{"compound": "hydroxyl-covered monoclinic HfO₂(1̄11) with OH densities of 2.3 nm⁻² (terminal) and 2.3 nm⁻² (bridging)", "system": "surface O atom (bonded to 3 Hf, and to Co of the adsorbate; 1.3 Å below the adsorbate-free surface's top heavy atom) beside the adsorbed product of the step O-H* + CoCp2 → O-Co(C5H5)* + CpH, surface coverage 0.76 nm⁻²", "method": "r²SCAN ΔSCF on r²SCAN+rVV10 geometries", "remark": "its lab check passed, but had no case like this; the product may have lower forms", "initial-state contribution to the O 1s core-level shift relative to the substrate peak [eV]": 0.11}
{"compound": "N₂O* → NO* + N* on Ru(0001) already carrying 2.0 × 10¹⁴ CH₂CHCHCH₂/cm²", "system": "lateral cell area: 1.02 nm²", "method": "r²SCAN+rVV10//rev-vdW-DF2", "remark": "the same calculation in rev-vdW-DF2 missed its lab check on clean surfaces' barriers", "energy barrier for the surface reaction from the adsorbed initial state [eV]": 0.15, "Ea,rev (from separately adsorbed products) [eV]": 2.25, "transition-state energy referenced to the vapor-phase reactant [eV]": -1.52}
{"compound": "α-cristobalite SiO₂(101) surface with 4.9 single silanol groups/nm²", "system": "reaction O-GaEt2* + H2O2 → O-GaEt(OEt)* + H2O (oxidant's insertion; following O-H* + GaEt3 → O-GaEt2* + C2H6; the grafted Ga is bonded to one O and one OH of the surface), lateral cell size 1.63 nm²", "method": "HSE06-D3(BJ)//r²SCAN+rVV10 with a ωB97M-V cluster correction", "remark": "not checked against measurements; a higher saddle may lie on the way; the saddle covers only a later part of the step", "forward energy barrier from the beginning of the minimum-energy path [eV]": 0.86, "E(TS) − E(separated reactants) [eV]": -3.63, "overall energy barrier including desorption (largest rise from any state to a subsequent one) [eV]": 0.86}
{"compound": "amorphous InGaZnO_x (In/Ga/Zn molar ratio 10/1/1)", "system": "In atom (bonded to 5 O; to 6 O without the defect; 2.77 Å from the defect) at an O vacancy (charge +2; the missing O was bonded to 3 In and 1 Ga; nearest metals Ga at 2.2 Å, In at 2.3 Å, In at 2.8 Å and Ga at 3.9 Å)", "method": "LAK on r²SCAN geometries", "remark": "such values missed their lab check, which had only other elements; a learned potential made the glass; includes a lasting rearrangement of the glass", "quadrupole coupling constant C_Q of ¹¹⁵In [MHz]": -269}
{"compound": "hexagonal La₂O₃ with a bare (0001) surface", "system": "C atom (in C2H5S; bonded to 3 H and C) of reacted EtSH (split into C2H5S (on La) and H (on O)), surface coverage 0.83 nm⁻²", "method": "r²SCAN on r²SCAN+rVV10 geometries", "remark": "other products may be lower", "C Bader charge (ground state) [e]": 0.03}
{"compound": "vapor-phase ligand metathesis of MoO₂F₂ with SiH₂I₂ giving MoO₂FI and SiH₂FI", "method": "transition-state theory with Eckart tunneling on ωB97M-V//ωB97X-D3(BJ)", "remark": "not checked against measurements", "log₁₀ reaction probability per collision (100 °C, high-pressure limit)": -11.5, "log₁₀ reaction probability per collision (200 °C, high-pressure limit)": -10.3, "log₁₀ reaction probability per collision (300 °C, high-pressure limit)": -9.5, "log₁₀ reaction probability per collision (400 °C, high-pressure limit)": -8.9}
{"compound": "Co substituting for Mo adjacent to V_Te in free-standing monolayer 2H-MoTe₂", "method": "r²SCAN+rVV10", "remark": "a lower bound, as the guest's own compounds aren't counted; not checked against measurements", "E_form (neutral, Mo-rich, hcp Co reservoir) [eV]": 2.84, "E_form (neutral, Te-rich, hcp Co reservoir) [eV]": 2.51}
{"compound": "HfO₂ in the tetragonal P42/nmc structure with Li replacing 6.25% of the cations, charge-balanced by vacancies on 4.69% of the O sites", "system": "zero external stress, random alloy modelled by one Hf₃₀Li₂O₆₁ SQS", "method": "DFT (LDA)", "remark": "not checked against measurements; the tetragonal cell is distorted, and is tetragonal only on average", "short lattice constant of the pseudocubic cell [Å]": 5.029, "intermediate edge length of the pseudocubic cell [Å]": 5.041, "longest pseudocubic lattice parameter [Å]": 5.050}